First-principles data

## reaction Ir(hfac)(CO)2* → Ir(CO)2* + hfac* on Ir(211) precovered with 7.7 CO per nm², 1.82 nm² cell, hfac: hexafluoroacetylacetonate
harmonic transition-state theory on RPBE//rev-vdW-DF2 results
remark: only an estimate, as no saddle converged; may be too fast, as any rise to the separated fragments isn't counted
log10 of the reaction probability per collision from the gas (300 °C, if the layer doesn't block it): -36.4

## elementary step Mo(CH2CHCHCH2)3* → Mo(CH2CHCHCH2)2(CH2CHCCH2)* + H* on O-covered Mo(110) with 11.4 preadsorbed O atoms per nm², slab cell with a surface area of 1.75 nm²
harmonic transition-state theory on optB88-vdW//rev-vdW-DF2 results
remark: the same calculation in rev-vdW-DF2 missed its lab check on clean surfaces' barriers; the layer has a lower arrangement that the search missed; the barrier may be far too high, as the path may not begin at the reactant's lowest pose; the layer rearranges into a higher form than its reference, and a lower one may exist; any barrier to entering the layer is left out; may be too fast, as any rise to the separated fragments isn't counted
log10 of the reaction probability per collision from the gas (300 °C, if the layer doesn't block it): 0.0

## surface reaction HCOOH* → HCO* + OH* on Rh(211) precovered with 1.7 (EtCp)/nm², slab cell with a surface area of 1.78 nm²
harmonic transition-state theory on rev-vdW-DF2 results
remark: this method missed its lab check on clean surfaces' barriers; any barrier to entering the layer is left out
log10 of the reaction probability per collision from the gas (300 °C, if the layer doesn't block it): -0.7